Simulation summary

| crystal | space group | case | method | result |
|---|---|---|---|---|
| SmCuP2 | I4/mmm | holes | HSE06 hybrid DFT | absolute Seebeck coefficient S(T = 300 K) at doping level N = 1e+18 cm⁻³ 0 uV/K; absolute Seebeck coefficient S(T = 300 K) at doping level N = 1e+19 cm⁻³ 0 uV/K; absolute Seebeck coefficient S(T = 300 K) at doping level N = 1e+20 cm⁻³ 0 uV/K; absolute Seebeck coefficient S(T = 300 K) at doping level N = 1e+21 cm⁻³ -8 uV/K |
| Cs2Na2IrO4 | C2/m | - | r2SCAN and HSE06 | high-frequency dielectric constant 3.58; ε0 − ε∞ 6.14; index of refraction (n) 1.89; birefringence magnitude 0.159; sub-bandgap reflectance 0.095; electronic polarizability 18.2 Å³ per formula unit |
| YCuS2 | P212121 | - | r2SCAN meta-GGA | phonon cutoff frequency 364 cm⁻¹; centroid of the phonon DOS 180 cm⁻¹; first-moment Debye temperature 345 K; largest phonon band gap 0 cm⁻¹; zero-point energy 33.4 meV/atom; heat capacity per unit mass at constant volume and 298 K 0.428 J g⁻¹ K⁻¹ |
| Rb2Pb(SeO4)2 | R-3m | - | r2SCAN meta-GGA | minimum Se–O interatomic distance 1.63 Å; minimum Pb–O interatomic distance 2.66 Å; minimum Rb–O interatomic distance 2.73 Å |
| YCu2Ge2 | I4/mmm | Y 3d XPS peak, reference: yttrium, in space group 194 | r2SCAN meta-GGA | binding energy EB (EF = 0) 156.47 eV; core-level shift (CLS) 0.67 eV; initial-state core-level shift 0.43 eV; final-state contribution to the core-level shift 0.24 eV |
| Sm(HCO2)3 | R3m | - | r2SCAN meta-GGA | E_form -1.55 eV per atom |
| MgZr3N4 | I4/mmm | - | r2SCAN meta-GGA | average vibrational frequency of the magnesium atoms 298 cm⁻¹; average vibrational frequency of the zirconium atoms 204 cm⁻¹; average vibrational frequency of the nitrogen atoms 484 cm⁻¹ |
| SnP2O7 | P-1 | at 300 K | r2SCAN meta-GGA | upper cut-off frequency enclosing 50% of the integrated spectral thermal conductivity κ(ω) for 100 nm grains 79 cm⁻¹; upper cut-off frequency enclosing 90% of the integrated spectral thermal conductivity κ(ω) for 100 nm grains 259 cm⁻¹ |